DFT results

r2SCAN+rVV10 predicts that Rb2ZrO3 in Cmcm has a magnetization M of 0.00 Bohr magnetons per atom.
r2SCAN+rVV10 predicts that KAgTe in Pnma, orthorhombic has a magnetization M of 0.00 Bohr magnetons per atom.